low-density amorphous InGaZnO4 (4.75 g/cm³), O atom (bonded to 1 In and 2 Zn; 2.92 Å from the defect) at an O vacancy (charge 0; the missing O was bonded to 2 Ga and 1 Zn; nearest metals Zn at 1.3 Å, Ga at 1.6 Å, Ga at 1.7 Å, Ga at 3.5 Å and In at 3.8 Å) by HSE06 on r2SCAN geometries (remark: such values missed their lab check; a learned potential made the glass) -> NQCC C_Q for ¹⁷O 5.01 MHz